DFT results

Q: What does r2SCAN give for the (10-11) surface of InSnTaO6 (P321)?
A: The surface energy is 1.22 J/m².

Task: estimate the r2SCAN+rVV10 result for the (110) surface of orthorhombic magnesium palladium oxide (Mg₂PdO₄) (Cmmm, no. 65).
Answer: surface energy 1.68 J/m²

Task: estimate the r2SCAN result for the (01-12) surface of Co3RhSn3Ge3Te6 (R3) (no spin) (remark: may be polar).
Answer: surface energy 0.87 J/m²

Q: What does r2SCAN+rVV10 give for the (011) surface of TlAg3In2S6 (C222)?
A: The surface energy is 0.53 J/m².

Q: What does r2SCAN give for 4H-germanium(101̄0) surface (P6₃/mmc, no. 194)?
A: The surface energy is 1.07 J/m².
In the lab, Ge (Fd-3m) shows a surface energy of 1.06 J/m² ({111} implied).

Q: What does r2SCAN+rVV10 give for the (102) surface of NbNOF6 (P42cm)?
A: The surface energy is 0.16 J/m².

Task: estimate the r2SCAN+rVV10 result for tetragonal Mg₈GeSb(103) surface (P4mm, no. 99).
Answer: surface energy 0.80 J/m²

Q: What does r2SCAN give for the (101) surface of tetragonal titanium ruthenium beryllium silicide (Ti₂Ru₄BeSi) (I4₁/amd, no. 141)?
A: The surface energy is 2.57 J/m².

Task: estimate the r2SCAN result for the (100) surface of BeB2C2 (Pbcn) (remark: may be polar).
Answer: surface energy 1.85 J/m²

Task: estimate the r2SCAN result for the (120) surface of orthorhombic LuZrCdTl₅ intermetallic (Pmmm, no. 47).
Answer: surface energy 0.55 J/m²

Task: estimate the r2SCAN result for monoclinic AlCdSiAs₃(101) surface (Cc, no. 9).
Answer: surface energy 0.71 J/m²

Q: What does r2SCAN give for rhombohedral InCd₆Sb₄I₃(112̄0) surface (R3, no. 146)?
A: The surface energy is 0.25 J/m².

Q: What does r2SCAN+rVV10 give for the (0001) surface of trigonal cesium platinum iridium telluride (Cs₂PtIr₂Te₆) (P3̄1m, no. 162) (remark: may be polar)?
A: The surface energy is 0.64 J/m².

Task: estimate the r2SCAN result for the (130) surface of orthorhombic YTcRu intermetallic (Ima2, no. 46).
Answer: surface energy 2.01 J/m²

Q: What does r2SCAN give for the (211) surface of cubic Pt₃Ga₇ intermetallic (Im3̄m, no. 229)?
A: The surface energy is 1.06 J/m².

Task: estimate the r2SCAN+rVV10 result for the (031) surface of orthorhombic Cs₂BaIr intermetallic (Cmcm, no. 63).
Answer: surface energy 0.19 J/m²

Q: What does r2SCAN give for orthorhombic WBaON₂(011) surface (Pna2₁, no. 33) (remark: may be polar)?
A: The surface energy is 1.69 J/m².

Q: What does r2SCAN give for the (101) surface of MgZnSi2As4 (I-4)?
A: The surface energy is 0.78 J/m².

Q: What does r2SCAN give for the (101̄1) surface of trigonal scandium tin oxide (Sc₆Sn₂O) (P3̄m1, no. 164)?
A: The surface energy is 1.26 J/m².

Q: What does r2SCAN give for tetragonal In₃AuPt₂Ti₃Li₂(101) surface (I4̄m2, no. 119) (remark: may be polar)?
A: The surface energy is 1.62 J/m².

Task: estimate the r2SCAN result for the (001) surface of tetragonal hafnium germanide (Hf₃Ge) (P4₂/n, no. 86).
Answer: surface energy 1.97 J/m²

Task: estimate the r2SCAN+rVV10 result for the (100) surface of YS2 (P4/nmm) (remark: perhaps lowered by a distortion).
Answer: surface energy 0.78 J/m²

Task: estimate the r2SCAN result for orthorhombic ordered Sn₀.₇₅Ge₀.₂₅O₂(031) surface (Immm, no. 71) (remark: may be polar).
Answer: surface energy 1.51 J/m²

Q: What does r2SCAN give for tetragonal Cd₂PCl(110) surface (I4̄2d, no. 122)?
A: The surface energy is 0.35 J/m².

Task: estimate the r2SCAN result for rhombohedral ordered ScTe₀.₅Se₀.₅(022̄1) surface (R3m, no. 160).
Answer: surface energy 0.79 J/m²

Q: What does r2SCAN give for the (110) surface of tetragonal Fe₇Ni₈Ga intermetallic (I4/mmm, no. 139)?
A: The surface energy is 2.40 J/m².

Q: What does r2SCAN give for the (110) surface of cubic MgCl₂ (magnesium dichloride) (Fd3̄m, no. 227)?
A: The surface energy is 0.34 J/m².

Q: What does r2SCAN give for the (101) surface of Rb3Ag (P21/m)?
A: The surface energy is 0.09 J/m².

Task: estimate the r2SCAN result for tetragonal ordered PtSe₀.₅S₀.₅(101) surface (P4̄m2, no. 115).
Answer: surface energy 0.81 J/m²

Q: What does r2SCAN give for monoclinic ordered Cd₀.₅Zn₀.₅P₂(010) surface (Pc, no. 7)?
A: The surface energy is 0.83 J/m².

Task: estimate the r2SCAN result for the (11-20) surface of Ag3NSeO3 (R3c).
Answer: surface energy 0.48 J/m²

Task: estimate the r2SCAN result for the (100) surface of orthorhombic rhenium ruthenium phosphide (ReRuP) (Pnma, no. 62).
Answer: surface energy 2.09 J/m²